DFT results

Crystal  Space group  Method  Remark  Energy relative to the Cm order with 45% unlike pairs [meV/atom]
W4S5Se3  P1, #1  LAK  doubtful: it includes the strain energy of another functional's geometry  -5.062